Calculated properties

Q: What does r²SCAN give for SiO2 with a Cr3Mn overlayer (remark: a learned potential made the glass)?
A: The effective work function (EWF) is 3.933 eV and the metal work function after separation from the dielectric is 4.091 eV.

Task: estimate the r²SCAN result for Al2O3 with a largely disordered LuZn overlayer, with 4.5 interfacial O atoms per nm² (remark: a learned potential made the glass; this method failed its lab check).
Answer: effective work function (EWF) 3.463 eV

Task: estimate the r²SCAN result for crystalline Zr3ScN4 on amorphous Al2O3 with 7 O/nm² between them (remark: a learned potential made the glass; this method failed its lab check).
Answer: effective work function (EWF) 5.220 eV

Q: What does r²SCAN give for HfO2 with a crystalline CrNb overlayer, with 7 interfacial O atoms per nm² (remark: a learned potential made the glass; this method failed its lab check)?
A: The effective work function (EWF) is 4.452 eV.

Q: What does r²SCAN give for crystalline MoPt on amorphous Al2O3 with 2 O/nm² between them (remark: a learned potential made the glass; this method failed its lab check)?
A: The effective work function (EWF) is 4.998 eV.

Q: What does r²SCAN give for HfO2 with a crystalline ZrC overlayer, with 7 interfacial O atoms per nm² (remark: a learned potential made the glass; this method failed its lab check)?
A: The effective work function (EWF) is 3.720 eV.

Task: estimate the r²SCAN result for SiO2 with a CuIr overlayer (remark: a learned potential made the glass).
Answer: effective work function (EWF) 4.227 eV, metal work function after separation from the dielectric 4.398 eV and rigid work of separation 0.724 J m⁻²

Task: estimate the r²SCAN result for Al2O3 with a Ru3Ta overlayer (remark: a learned potential made the glass; this method failed a lab check: effective work function on HfO₂).
Answer: effective work function (EWF) 4.246 eV